Simulation summary

HSE06 with spin-orbit coupling gives Ag2HgI4 (No. 82) an αR (VBM, HSE06) of 0.06 eV Å, a HSE06 overall share of conduction-band-edge spins along a single axis of 50 %, a HSE06+SOC band gap indirectness (E_dir − Eg) of 0.00 eV and a valence-band-edge valley splitting calculated with HSE06 of 0.000 meV.